DFT results

With HSE06, we obtain for Ba5SrS2Se4 in C2/m an enthalpy of mixing ΔH$_{mix}$ from the P$\bar{3}$m1 end members Ba$_{3}$SSe$_{2}$ and Sr$_{3}$SSe$_{2}$ of 7.072 meV/atom.